2H-WSSe in P6<sub>3</sub>mc, no. 186, two-dimensional (2D) nanosheet, 2 monolayers by PBE+D3(BJ) (remark: doubtful) → E<sub>vac</sub> − E<sub>CBM</sub> 3.29 eV
wurtzite InN (11-20), thickness t = 3.5 Å by DFT (LDA) → E<sub>vac</sub> − E<sub>CBM</sub> 4.51 eV [experiment: InN (P63mc): electron affinity = 5.8 eV (approximate value)]
InAlPSb in P3m1, (11-20) surface, 6.4 Å film by DFT-PBE → E<sub>vac</sub> − E<sub>CBM</sub> 4.59 eV
Hf<sub>2</sub>ZrS<sub>6</sub>, two-dimensional (2D) nanosheet by DFT (LDA) → E<sub>vac</sub> − E<sub>CBM</sub> 5.47 eV